DFT results

aqueous acid attack by H<sub>3</sub>O⁺ on cluster-modeled ZrO<sub>2</sub> (Zr(OH)<sub>3</sub>-OZr(OH)<sub>3</sub>) with hydrolytic Zr-O bond rupture, with 3 extra water molecules treated explicitly, 1 mol L⁻¹ etchant, via hydrolysis by ωB97M-V/C-PCM//B3LYP-D4 (remark: this method missed its lab check; the metal has fewer neighbors than in many solids, so may react far more easily than its film; the metal may hold too few waters; ωB97M-V's barriers on metals are below measured ones; forms with a further bridge, which can be much lower, were left out) -> Gibbs free energy barrier at 25 °C (largest rise from the reactants or any preceding minimum) 91.3 kJ/mol, log10 of the Eyring rate constant per bond (s⁻¹) at 25 °C and 1 M etchant -3.2
aqueous oxidation of the Si-Si bond of Si(BH3⁻)(SiH3)(OH)-SiH3 (a cluster model of silicon with boron) by HO2⁻, concerted oxidation pathway, an alternative to the lowest one located, 3 additional explicit waters, etchant concentration 1 mol/L by DLPNO-CCSD(T)/CBS//B3LYP-D4 plus ωB97M-V/SMD solvation (remark: this method missed its lab check; continuum solvation is poor at so high a charge) -> Gibbs free energy barrier at 25 °C (largest rise from the reactants or any preceding minimum) 56.4 kJ/mol